Calculated properties

r2SCAN+rVV10 gives AgGeSb2 (Pm) a volume of 25.6 Å³ per atom.

r2SCAN+rVV10 gives tetragonal Bi1 Cs2 In1 (I4_1cd, no. 110) a volume of 46.4 Å³ per atom.

DFT-r2SCAN gives MgZnMo2N4 (R3m) a volume of 10.1 Å³ per atom.

r2SCAN+rVV10 gives orthorhombic Bi1 C2 Cu1 O6 (Pna2_1, no. 33) a volume of 12.4 Å³ per atom.

r2SCAN+rVV10 gives cubic O3 Ru1 (Pm-3m, no. 221) a volume of 12.8 Å³ per atom.

DFT-r2SCAN gives Ta4Ge (C2) a volume of 17.6 Å³ per atom.

r2SCAN+rVV10 predicts that AgCuZnGeTe4 (I-4) has a volume of 28.4 Å³ per atom.

DFT-r2SCAN gives trigonal Al5 O9 Ru1 (P321, no. 150) a volume of 8.8 Å³ per atom.

DFT-r2SCAN predicts that monoclinic Ho1 Nb1 O4 (P2/c, no. 13) has a volume of 12.0 Å³ per atom.

DFT-r2SCAN predicts that rhombohedral In1 O3 Sc1 (R-3, no. 148) has a volume of 12.2 Å³ per atom.

DFT-r2SCAN predicts that rhombohedral Ba1 C3 Mg2 Y2 (R-3m, no. 166) has a volume of 19.1 Å³ per atom.

r2SCAN+rVV10 gives triclinic Fe1 La2 Rh1 Te6 (P-1, no. 2) a volume of 28.4 Å³ per atom.